Simulation summary

trigonal AgLiNaF6 (P-31c) was studied in DFT-r2SCAN, where its ΔEf equals -1.94 eV per atom.
Within DFT-r2SCAN, NbRu5CoAl5 (I-4m2) is found to have a ΔEf of -0.70 eV per atom.
tetragonal PdZrGe2 (P4/nmm) was studied in MACE-MPA-0 (machine-learned potential), where its ΔEf equals -0.63 eV per atom.
CdBe7S5Se3 (P3m1) was studied in r2SCAN+rVV10, where its ΔEf equals -1.03 eV per atom.
monoclinic PtSrP6 (C2/m) was studied in DFT-r2SCAN, where its ΔEf equals -0.54 eV per atom.
hexagonal InMg3N3 (P63/mmc) was studied in PET-OMat-S (machine-learned potential), where its ΔEf equals -0.39 eV per atom.
trigonal IrCuCsCl6 (P312) was studied in DFT-HSE06 (remark: doubtful: it includes the strain energy of another functional's geometry), where its ΔEf equals -0.94 eV per atom.
tetragonal Ni3Pt2Ru3Mn2 (P4/mmm) was studied in WC (remark: doubtful: it includes the strain energy of another functional's geometry), where its ΔEf equals 0.06 eV per atom.
Within BLYP, cubic Cu4ZrIn (F-43m) is found to have a ΔEf of -0.07 eV per atom.
orthorhombic CoRuWSi3 (Pmm2) was studied in DFT-HSE06 (remark: doubtful: it includes the strain energy of another functional's geometry), where its ΔEf equals -0.21 eV per atom.
tetragonal Al5Mn2Cr (I4/mmm) was studied in RPA@PBEsol (remark: doubtful: it includes the strain energy of another functional's geometry), where its ΔEf equals -0.18 eV per atom.
monoclinic Hg4Pd2Y3 (C2/m) was studied in DFT-r2SCAN, where its ΔEf equals -0.64 eV per atom.
Within PET-OMAD-S (machine-learned potential), rhombohedral Mo4Nb2Ti (R3m) is found to have a ΔEf of 0.28 eV per atom.
hexagonal Ni2ZrGe (P63/mmc) was studied in SCAN (remark: doubtful: it includes the strain energy of another functional's geometry), where its ΔEf equals -0.72 eV per atom.
triclinic KSeO4 (P-1) was studied in mBEEF, where its ΔEf equals -1.15 eV per atom.
Within DFT-r2SCAN, trigonal MoZrSnSe6 (P3m1) (remark: doubtful: it includes the strain energy of another functional's geometry) is found to have a ΔEf of -0.75 eV per atom.
Within DFT-r2SCAN, rhombohedral VCu3SSe3 (R3m) is found to have a ΔEf of -0.62 eV per atom.
Within DFT-PBEsol, monoclinic Ca2N2Br (C2/c) is found to have a ΔEf of -1.26 eV per atom.
Within PBEsol+D3(BJ), tetragonal AgLiSO4 (I-4) is found to have a ΔEf of -1.45 eV per atom.
monoclinic Sn2BaO3 (C2/c) was studied in DFT-r2SCAN, where its ΔEf equals -2.00 eV per atom.
Within PET-OMat-S (machine-learned potential), tetragonal Mo4NbAl3 (P4/mmm) is found to have a ΔEf of -0.04 eV per atom.
Within DFT-HSE06, tetragonal Au6PtIn (I4/mmm) (remark: doubtful: it includes the strain energy of another functional's geometry) is found to have a ΔEf of -0.14 eV per atom.
Within optPBE-vdW, orthorhombic CdZnPt8Mg6 (Cmmm) (remark: doubtful: it includes the strain energy of another functional's geometry) is found to have a ΔEf of -0.78 eV per atom.
Within vdW-DF3-opt1, rhombohedral LiSbSe2 (R-3m) is found to have a ΔEf of -0.68 eV per atom.